DFT results

[r2SCAN molecular dynamics] clean Cu(111) surface, one impact of a neutral 35 eV Ar atom, incident along the surface normal, impact point 0.1 Å from the centre of the widest gap among the topmost atoms, path 1.36 Å from one top Cu and 1.47 Å from another top Cu, substrate at 0 K, snapshot at maximum force on the projectile (remark: one trajectory, not a mean): force on the projectile = 27.6 eV/Å, distance from the projectile to the nearest Cu atom = 1.58 Å, depth of the projectile (below the host's highest atom, negative above it) = -0.62 Å, kinetic energy of the projectile = 15.94 eV
[r2SCAN molecular dynamics] dimerized Si(100) (2×1) with a single Br chemisorbed on every dimer atom, one impact of a neutral 25 eV Ne atom, incident along the surface normal, aim point 0.1 Å from the topmost Si, trajectory 0.77 Å from Br (2.1 Å above the top) and 0.10 Å from a top Si, T = 0 K, at peak force on the projectile (remark: one trajectory, not a mean): force on the projectile = 42.5 eV/Å, distance from the projectile to the nearest Br atom = 1.40 Å, depth of the projectile (below the host's highest atom, negative above it) = -3.09 Å, kinetic energy of the projectile = 8.07 eV
[r2SCAN molecular dynamics] freestanding 1L h-BN, one impact of a neutral 15 eV Ar atom, incident along the normal, aimed at a point 0.1 Å from the highest B atom, on a line that passes 0.10 Å from B at the top and 1.38 Å from N at the top, slab at 0 K, at the moment of the greatest force on the projectile (remark: one trajectory, not a mean): force on the projectile = 20.8 eV/Å, distance from the projectile to the nearest B atom = 1.54 Å, depth of the projectile (below the host's highest atom, negative above it) = -1.32 Å, kinetic energy of the projectile = 3.52 eV
[r2SCAN molecular dynamics] bare amorphous Al2O3, one impact of a neutral 35 eV Ar atom, incident along the normal, aimed at a point 0.1 Å from the highest Al atom, on a line that passes 0.10 Å from Al 0.5 Å below the top and 1.69 Å from O at the top, slab at 0 K, at the moment of the greatest force on the projectile (remark: one trajectory, not a mean; a learned potential made the glass): force on the projectile = 67.9 eV/Å, distance from the projectile to the nearest Al atom = 1.40 Å, depth of the projectile (below the host's highest atom, negative above it) = -0.76 Å, kinetic energy of the projectile = 10.44 eV